DFT results

AlBGaN3 in Cmc21, neutral N_i defect, 24-atom supercell | rSCAN | calculated largest E_g near the Fermi energy: 2.515 eV | calculated HOMO-LUMO gap: 0.914 eV
Al5As4GaSb2 in P2, Se_As defect (site 3 of 3), Se doping level: 12.5% | DFT (r2SCAN) | calculated largest E_g near the Fermi energy: 1.090 eV | calculated HOMO-LUMO gap: 0.000 eV
AuNa2O2Rb in Pnnm, Pb_Na defect, substituted fraction x = 1/16 | r²SCAN+rVV10 | calculated largest E_g near the Fermi energy: 1.255 eV | calculated HOMO-LUMO gap: 0.639 eV
Li2HgSnTe4 in I-42m, Cd substituting for Hg, 1 in 4 | hybrid DFT (HSE06) | calculated largest E_g near the Fermi energy: 1.311 eV | calculated HOMO-LUMO gap: 1.311 eV